Computed values

Formula & Space group & Case & Method & Result \\
\hline
TiNbAlC & P-6m2 & +1.6% biaxial strain in the (0001) plane & WC & density of states within about 0.2 eV of the Fermi level 0.367 states/eV per atom \\
MgSr & Pm$\bar{3}$m, No. 221 & pressure: 2 GPa & PBE & calculated band gap 0.00 eV \\
AlInN$_2$ & P3m1, No. 156 & - & PBEsol & energy of formation -0.66 eV per atom \\
hexagonal WC & P-6m2 & - & PBE & lowest optical phonon at the zone centre (negative if imaginary) 576.2 cm⁻¹ \\